Crystal  Space group  System  Functional  E<sub>surf</sub> [J/m²]
orthorhombic Ni<sub>12</sub>RaB<sub>6</sub>  Cmcm, No. 63  (001) facet, no spin  r2SCAN  2.0
tetragonal Ga<sub>5</sub>Yb  I4/mmm, No. 139  (101) facet  r2SCAN+rVV10  0.9
cubic PtBaRa  F-43m, No. 216  (111) facet  r2SCAN+rVV10  0.4
rhombohedral Pt<sub>3</sub>OsB  R-3m, No. 166  (0001) facet  r2SCAN  1.6
tetragonal Ni<sub>2</sub>RaAs<sub>2</sub>  I4/mmm, No. 139  (101) facet, no spin  r2SCAN  0.7
trigonal NbSnS<sub>2</sub>  P3m1, No. 156  (0001) facet  r2SCAN  0.1
Ni3Si  Pm-3m  (111) surface, no spin  PBE  1.9
tetragonal PdZr<sub>2</sub>H<sub>2</sub>  I4/mmm, No. 139  (103) facet  PBE  1.4